Simulation summary

Q: What does MACE-MPA-0 (machine-learned potential) give for Cu2CdZnO4 (copper cadmium zinc oxide) in Pm, no. 6?
A: The formation energy is -0.89 eV/atom.